{"compound": "gaseous CF3COMe", "system": "name: 1,1,1-trifluoroacetone", "method": "binary-encounter-Bethe (BEB) theory on G0W0 levels//ωB97X-D3(BJ)", "remark": "this method missed its lab check", "peak total electron-impact ionization cross section [Å²]": 10.6}
{"compound": "Cl-covered In₀.₅Ga₀.₅As(110) at a coverage of 16.5 Cl atoms/nm², starting from the clean surface", "system": "reaction HCl(g) → Cl(surface) + 1/2 H2(g), 1.46 nm² supercell", "method": "r²SCAN+rVV10", "remark": "this method missed its lab check on metals; a rebuilt layer, which a real surface needn't reach; the alloy is an ordered stand-in", "mean reaction energy (from zero up to this coverage) [eV]": -0.63}
{"compound": "WN", "space_group": "Pm3̄m", "system": "sulfur trapped by the tungsten vacancy", "method": "PBEsol on rescaled r²SCAN geometries", "remark": "not checked against measurements; the lowest interstitial has a host atom off its site, which may take a high barrier to reach; in the undisturbed crystal it would dissolve less, bind to vacancies more strongly and perhaps move faster", "log10 of the vacancies per host atom needed to trap half of the S (100 °C)": -50.3, "log10 of the vacancies per host atom needed to trap half of the S (400 °C)": -28.1, "log10 of the vacancies per host atom needed to trap half of the S (800 °C)": -17.9}
{"compound": "zincite (ZnO)", "system": "vanadium incorporated on the Zn sublattice, within the relaxation time approximation at 300 K, 1 × 10^20 defects per cm^3, each with charge +1 and 2 unpaired electrons, no scattering by free carriers", "method": "HSE06 (partly with r²SCAN force constants) + T-matrix and Boltzmann transport", "remark": "the same calculation in r2SCAN missed its lab check on dopants that give free carriers; the defect's scattering is probably a little low; leaves out scattering by the defect's spin or reorientation", "phonon frequency (below which 50% of the heat is carried) [THz]": 2.0, "phonon mean free path (below which 50% of the heat is carried) [nm]": 170}
{"compound": "reaction Cu(hfac)(vtms)* → Cu(CF3C(O)CC(CF3)O)(vtms)* + H* on Cu(111)", "system": "hfac: hexafluoroacetylacetonate, vtms: vinyltrimethylsilane, SiC5H12", "method": "r²SCAN+rVV10//rev-vdW-DF2", "remark": "this method puts whole depositions too far uphill", "reaction energy (each species adsorbed separately) [eV]": 0.16}
{"compound": "a-InZnO (In:Zn = 2:1)", "system": "O atom (bonded to 4 In; 2.77 Å from the defect) at an O vacancy holding one H (charge +1; as H on metal; the missing O was bonded to 3 In and 1 Zn; nearest metals In at 2.1 Å, In at 2.2 Å, In at 2.5 Å, Zn at 2.7 Å and In at 3.6 Å)", "method": "HSE06 on r²SCAN geometries", "remark": "such values missed their lab check; a learned potential made the glass; includes a lasting rearrangement of the glass", "quadrupole coupling C_Q of ¹⁷O [MHz]": 2.39}
{"compound": "anatase TiO₂", "space_group": "I4₁/amd", "system": "N_O–Y_Ti center, charge +1, spin 1/2, about Cs symmetry, nucleus: O with 3 Ti at 1.91 to 1.99 Å, 2.7 Å from the atom with the most spin, mean of 2 alike", "method": "DD-PBE0 on HSE06 geometries", "remark": "the sign means little, as η is near 1", "quadrupole coupling eQVzz/h of ¹⁷O [MHz]": -0.91}
{"compound": "SiHCl₃* on CO-precovered Ni-terminated δ-Ni₂Si(100) (cell axes ordered b < a < c, 5.7 CO per nm²)", "system": "supercell area of 1.05 nm²", "method": "optB88-vdW//rev-vdW-DF2", "remark": "the same calculation in rev-vdW-DF2 missed its lab check on clean surfaces; the layer rearranges into a higher form than its reference, and a lower one may exist; it may split as it lands; an adsorbed state may be short-lived", "change in adsorption energy from the clean surface (positive if weaker) [eV]": 0.82}
{"compound": "pyrrole adsorbed on Si(111), with one H on each top Si atom", "system": "molecular adsorption, coverage 0.87 nm⁻²", "method": "ωB97M-V//r²SCAN+rVV10", "remark": "not checked against measurements", "adsorption energy (negative if bound) [eV]": -0.39}
{"compound": "a-InZnO (In:Zn = 5:1)", "system": "In atom (bonded to 6 O at 2.03 to 2.35 Å), non-defective cell, melt-quench realization 6", "method": "LAK on r²SCAN geometries", "remark": "such values missed their lab check, which had only other elements; a learned potential made the glass", "quadrupole coupling C_Q of ¹¹⁵In [MHz]": -246}
{"compound": "SiH₃SiH₂SiH₂ adsorbed on silicon-terminated CoSi₂(111) with a precoverage of 3.4 ethylcyclopentadienyl per nm²", "system": "supercell area of 1.49 nm²", "method": "optB88-vdW//rev-vdW-DF2", "remark": "the same calculation in rev-vdW-DF2 missed its lab check on clean surfaces; the layer has a lower arrangement that the search missed", "formation energy (against SiH4(g) and H2(g)) [eV]": 0.32}
{"compound": "aqueous oxidation of the Si-As bond of SiF3-AsH2 (a cluster model of arsenic-doped silicon) by H2O2", "system": "3 extra explicit H2O, [etchant] = 1 M, multistep oxidation pathway", "method": "r²SCAN-D4/SMD//B3LYP-D4", "remark": "this method missed its lab check", "Gibbs energy barrier at 25 °C (largest rise from the reactants or any minimum reached first) [kJ/mol]": 31.2, "log10 of the Eyring rate per bond in s⁻¹ (25 °C, 1 mol/L of etchant)": 7.3}
{"compound": "a-GaZnO (Ga:Zn = 1:1)", "system": "O atom (neighbours Ga at 1.86 Å (which has 4 O), Ga at 1.90 Å (4 O), Zn at 1.93 Å (4 O)), pristine structure from quench run 7, 1 eV line broadening, absolute energy scale set by the measured peak of ZnO", "method": "r²SCAN with a full core hole", "remark": "not checked against measurements; a learned potential made the glass", "peak cross-section of the O K-edge absorption (1st of 2 peaks) [Mb]": 1.48, "peak cross-section of the O K-edge absorption (2nd of 2 peaks) [Mb]": 0.96}
{"compound": "In-Ga-Zn oxide (amorphous, 3:1:1 metal atomic ratio)", "system": "O atom (bonded to 3 In at 2.10 to 2.14 Å), non-defective cell, melt-quench realization 8", "method": "r²SCAN with semicore states", "remark": "such values missed their lab check; a learned potential made the glass", "quadrupole coupling C_Q of ¹⁷O [MHz]": 4.42}
{"compound": "polar orthorhombic HfO₂", "space_group": "Pca2₁", "system": "La_Hf–Ta_Hf center, charge -3, spin 1/2, about C1 symmetry, nucleus: O with 1 Ta at 2.05 Å, 2 Hf at 2.07 Å and 1 La at 2.57 Å, 2.05 Å from the atom with the most spin", "method": "DD-PBE0 on HSE06 geometries", "remark": "the electron may be partly the host's own; the sign means little, as η is near 1", "quadrupole coupling eQVzz/h of ¹⁷O [MHz]": -1.31}
{"compound": "the aqueous cleavage of the Si-C bond of Si(OH)3-CH2Si(OH)3 (a cluster model of SiC or SiCO) by F⁻", "system": "3 further explicit waters, etchant at 1 mol/L, associative path", "method": "LC-ωPBE-D3(BJ)/SMD//B3LYP-D4", "remark": "this method missed its lab check", "Gibbs energy barrier at 25 °C (largest rise from the reactants or any minimum reached first) [kJ/mol]": 146.2, "log10 of the Eyring rate per bond in s⁻¹ (25 °C, 1 mol/L of etchant)": -12.8}
{"compound": "(101)-oriented alpha-cristobalite SiO₂ with 4.9 Q3 Si-OH surface sites per nm²", "system": "band of the antisymmetric C-H stretch of CH3 bonded to C (2 modes per cell) at the reacting site after the step O-H* + Hf(MeCp)2Me(OMe) → O-Hf(MeCp)Me(OMe)* + MeCpH, 1.6 nm² surface cell", "method": "rev-vdW-DF2", "remark": "not checked against measurements; the product may have lower forms", "infrared intensity (per cell, field normal to the surface) [km/mol]": 11}
{"compound": "TiSi₂", "space_group": "Fddd", "system": "freestanding 0.62-nm-thick (010)-oriented thin film, a the smallest lattice constant and c the largest, thickness 9 atomic layers, Si outermost on each face with the cut 0.72 Å above the next Ti layer, ordered one-sided adsorption of 4.9 F atoms per square nanometer on top", "method": "r²SCAN", "density of states at the Fermi level (per atom of the conductor) [states/(eV atom)]": 0.286}
{"compound": "NH₂- and NH-bearing amorphous Si₃N₄ in reconstructed form, with HCl added at 3.4 per nm²", "system": "recoil ejection of Cl from the surface, kick along the outward normal to the Cl atom, which has no covalent bonds to the surface and lies 1.36 Å below the highest atom, 1.16 nm² cell at 0 K", "method": "r²SCAN molecular dynamics", "remark": "not checked against measurements; a learned potential made the glass", "outward kinetic energy left to the Cl once it has escaped (estimated after a recoil of 5.67 eV) [eV]": 0.23, "outward kinetic energy left to the Cl once it has escaped (estimated after a recoil of 7.731 eV) [eV]": 2.30}
{"compound": "antiferroelectric PbZrO₃", "system": "Ru_Zr", "method": "G0W0@r²SCAN + r²SCAN relaxation energies", "remark": "less sure for a partly filled d or f shell; the carriers may be the host's own; a charge may not be stable; the host's gap is unsure; a doubtful quasiparticle; not converged with the cell's size; not checked against measurements", "transition level above valence band (+4/+3) [eV]": 0.49}
{"compound": "amorphous Si₅₂N₅₆H₁₆ (a model of Si-rich SiN:H at 13 at.% H concentration)", "system": "reaction Si-Si + H2 → Si-H + H-Si of one molecule with one Si-Si bond, one 2.37 Å Si–Si bond chosen for a low-energy product, attacked Si bonded to 3 N and 1 Si, leaving Si bonded to 3 N and 1 Si at 98°, 98° and 117° to the bond", "method": "r²SCAN+rVV10", "remark": "this method missed its lab check on reaction energies; the glass is a bond-switching model", "reaction energy (from the free gas and the empty glass, negative if favourable) [eV]": -0.57}
{"compound": "BN", "space_group": "F4̄3m", "system": "interstitial Mg at the full screw dislocation core, b = 1/2⟨110⟩, u = ⟨110⟩, minimum-energy core found, linear defect density of one per 10.2 Å", "method": "r²SCAN", "distance from Mg to its nearest atom (at the core, charge 0) [Å]": 1.82, "Löwdin charge of Mg (at the core, charge 0) [e]": 1.75, "distance of its best site from the core's centre (charge 0) [Å]": 2.6, "excess Voronoi volume of its best site in the clean core (charge 0) [%]": 3.1}
{"compound": "reaction in which H₂O₂ in water oxidizes the zinc–selenium bond of the ZnSe model cluster Zn(OH)(H₂O)₂-SeH", "system": "with 3 more explicit water molecules and 1 mol dm⁻³ etchant, oxidation in more than one step, not the most favourable route found", "method": "r²SCAN-D4/SMD//B3LYP-D4", "remark": "this method missed its lab check; rough, as a constrained structure stands in for a saddle; the metal has fewer neighbors than in many solids, so may react far more easily than its film; the metal may hold too few waters; ωB97M-V's barriers on metals are below measured ones", "Gibbs energy barrier at 25 °C (largest rise from the reactants or any minimum reached first) [kJ/mol]": 61.5}
{"compound": "a (110) superlattice of perovskite SrTiO3 and CaTiO3", "system": "3 and 1 cation planes in turn, stress-free, space group Pnc2, pseudocubic axes a ≤ b", "method": "PBEsol", "remark": "the same calculation in PBEsol on the r2SCAN+rVV10 structure missed its lab check", "optical permittivity along a": 6.18, "optical permittivity along b": 6.18, "optical permittivity along c": 5.84}
{"compound": "(2×1)-reconstructed Ge(100) surface with each dimer atom capped by a single H", "system": "band of the Hf-N stretch of N bonded to two C and Hf (mixed with the N-C stretch of CH2 bonded to C and N; the lower in wavenumber of 2 such; one mode per cell) at the reacting site after the step Ge-H* + Hf(NEtMe)4 → Ge-Hf(NEtMe)3* + HNEtMe, 1.3 nm² surface cell", "method": "PBEsol", "remark": "not checked against measurements; the product may have lower forms; rough, from few k-points", "infrared intensity (per cell, summed over both in-plane directions) [km/mol]": 22}
{"compound": "In-Ga-Zn oxide (amorphous, 10:1:1 metal atomic ratio)", "system": "O atom (bonded to 4 In at 2.12 to 2.30 Å), non-defective cell, melt-quench realization 6", "method": "r²SCAN with semicore states", "remark": "such values missed their lab check; a learned potential made the glass", "quadrupole coupling C_Q of ¹⁷O [MHz]": -1.60}
{"compound": "ZnSe", "space_group": "F4̄3m", "system": "cleavage along the (111) plane, cleaved between atomic layers 2.45 Å apart, one surface Zn-terminated and the other Se-terminated", "method": "r²SCAN", "density of broken bonds [per nm²]": 7.2, "longitudinal elastic stiffness along the plane's normal [GPa]": 120}
{"compound": "AlN (space group P63mc) doped with 1.3×10²¹ cm⁻³ Ge (2.78% of the Al sublattice)", "system": "periodically repeated neutral dopants, lattice constants fixed at the undoped r2SCAN values, no SOC", "method": "LAK on r²SCAN geometries", "remark": "not checked against measurements", "theoretical mean energy of the majority-spin impurity band in the gap (above the valence band edge) [eV]": 3.96, "theoretical bottom of the majority-spin impurity band in the gap (above the valence band edge) [eV]": 3.79, "theoretical top of the majority-spin impurity band in the gap (above the valence band edge) [eV]": 4.03, "filling of the majority-spin impurity band in the gap [%]": 100, "share on Ge of the majority-spin impurity band in the gap [%]": 35, "share on Ge's neighbors of the majority-spin impurity band in the gap [%]": 51}
{"compound": "adsorbate-free hexagonal La₂O₃(0001)", "system": "band of the antisymmetric Si-C stretch of CH3 bonded to Si (mixed with the rock of CH3 bonded to Si; 2 modes per cell) at the reacting site after the step SiMe3(NMe2) → SiMe3* + NMe2*, 1.2 nm² surface cell", "method": "rev-vdW-DF2", "remark": "not checked against measurements; the product may have lower forms", "infrared intensity (per cell, field normal to the surface) [km/mol]": 0.1}
{"compound": "In-Ga-Zn oxide (amorphous, 4:1:1 metal atomic ratio)", "system": "In atom (neighbours O at 2.09, 2.17, 2.18, 2.20, 2.24 and 2.30 Å; nearest metal Ga at 3.13 Å), non-defective cell, melt-quench realization 5", "method": "HSE06 ΔSCF on r²SCAN geometries", "remark": "not checked against measurements; a learned potential made the glass", "core-level In 3d binding-energy shift (relative to its element's mean in the defect-free film) [eV]": 0.10}
{"compound": "bare (0001)-oriented ruthenium surface", "system": "intact adsorbed TiI4, adsorbed at an areal density of 0.99/nm²", "method": "r²SCAN on r²SCAN+rVV10 geometries", "remark": "partly dissociated, with a bond stretched by over 18%; at best metastable, as a reacted form is lower", "work function with the adsorbate [eV]": 4.23}
{"compound": "Ni", "space_group": "Fm3̄m", "system": "isolated [100] wire in vacuum, 0.59 nm in diameter,, 9 atoms in one repeat length", "method": "PBEsol", "density of states at the Fermi level [states/(eV atom)]": 2.45}